a free-standing (001) film of 2 cation layers cut from tetragonal (P42/nmc) ZrO2, indexed on a 3.6 × 3.6 × 5.2 Å cell, with 2 × (O replaced by 2 F) on each face per 26 Å² cell; r2SCAN+rVV10 (remark: not checked against measurements; the film left that phase as it relaxed, and what it became depends on the search); average net cation charge from Bader analysis in cation layer 1 from the surface, mean of both surfaces: 2.80 e